{"formula": "single oxygen vacancy near the interface between (100)-oriented orthorhombic Hf0.5Zr0.5O2 and the amorphous SiO2 beneath it", "case": "within a-SiO2, 4.6 Å beyond interface 2, first shell of 2 Si", "xc": "HISS", "remark": "one site in one model; shallow levels aren't counted", "stable charge q for E_F at the VBM of orthorhombic Hf0.5Zr0.5O2 [e]": 2, "stable charge q for E_F at the CBM of orthorhombic Hf0.5Zr0.5O2 [e]": 0.00}